{"formula": "otherwise clean Si(001)-2×1", "case": "reaction SiH2* → SiH* + H* (decomposition of an adsorbed fragment; the group's H moves to a surface Si atom that is two bonds from its site) bridging the two atoms of one dimer (Si and Si), 2.36 nm² cell", "xc": "r2SCAN+rVV10", "remark": "the path was followed in a higher electronic state", "r(H-Si), bond formed, in the product geometry [angstrom]": 1.49}